Simulation summary

Within HSE, extra H atom at an interstitial site near the amorphous Al2O3/amorphous InGaZn4O7 interface (d = 3.9 Å from interface 1 into a-Al2O3, bonding: 1 O (q = +1), 2 Al (q = -1)) (remark: one site in one model; shallow levels aren't counted) is found to have a thermodynamically stable charge state for all Fermi levels in the gap of amorphous InGaZn4O7 of 1 e.

Within HSE, oxygen-vacancy–fluorine complex near the interface of an amorphous HfO2 film on amorphous InGaZn4O7 (0.2 Å into the a-HfO2 from interface 1) (remark: one site in one model; shallow levels aren't counted) is found to have a thermodynamically stable charge state for all Fermi levels in the gap of amorphous InGaZn4O7 of 1 e.